crystal  symmetry  system  method  work function [eV]
(100)-oriented Rh3In surface  Pmmn, #59  d_slab = 6.8 Å  DFT-LDA  5.07